| formula | space group | case | theory | remark | formation energy [eV atom⁻¹] | measured |
|---|---|---|---|---|---|---|
| MoSeTe | P63mc | - | PBE | doubtful: it includes the strain energy of another functional's geometry | -0.46 | - |
| GeSb2Se4 | R3m | isolated sheet, layer number N = 1 | r2SCAN+rVV10 | doubtful: it includes the strain energy of another functional's geometry | -0.19 | - |
| baddeleyite-type HfO2 | - | - | PBE | doubtful: it includes the strain energy of another functional's geometry | -3.53 | formation enthalpy = -3.956 eV/atom (monoclinic) |
| ReMo2S5Se | - | isolated sheet | LDA | doubtful: it includes the strain energy of another functional's geometry | -0.78 | - |
| AgPtRu2 | P3m1 | - | PBE | doubtful: it includes the strain energy of another functional's geometry | 0.06 | - |
| FeMnGe2 | P21 | - | PBEsol | - | -0.19 | - |
| hexagonal Pd2Ge | P-62m | - | PBEsol | doubtful: it includes the strain energy of another functional's geometry | -0.57 | - |
| Al6Te2SSe3 | - | sheet | PET-MAD-S 1.6+D3(BJ) (machine-learned potential) | - | -0.66 | - |
| ordered Zn0.25Cd0.75Se | I-42m | - | PBE+D3(BJ) | - | -0.43 | - |
| In2S3 | R-3c | - | LDA | - | -0.70 | In2S3 (SOL-A): formation enthalpy = -85 kcal/mol (298 K) |
| GaAl3Sb2As2 | Fmm2 | - | PET-OMat-S (machine-learned potential) | - | -0.26 | - |
| In3Sc3YN7 | R3m | - | PET-OMat-S (machine-learned potential) | - | -0.96 | - |
| antiperovskite AuRb3O | - | - | PW91 | - | -0.71 | - |
| NiNb4Si | P4/mcc | - | LAK | doubtful: it includes the strain energy of another functional's geometry | -0.32 | - |
| zircon-type YAsO4 | I41/amd | - | PBE | - | -2.39 | - |
| NbWTe4 | - | sheet | PBE | doubtful: it includes the strain energy of another functional's geometry | -0.21 | - |